- SrPdTe [P-6m2]: GGA-PBEsol elastic constant C33 68.46 GPa, elastic constant C44 25.47 GPa, Poisson's ratio (Hill average) 0.299, longitudinal speed of sound in a polycrystal 3.757 km/s, transverse speed of sound in a polycrystal 2.012 km/s, elastic Debye temperature 226.8 K
- B2Nb2Ti [P4/mbm]: GGA-PBEsol elastic constant C33 415.4 GPa, elastic constant C44 179.9 GPa, Poisson's ratio (Hill average) 0.220, longitudinal speed of sound in a polycrystal 7.976 km/s, transverse speed of sound in a polycrystal 4.776 km/s, elastic Debye temperature 687.1 K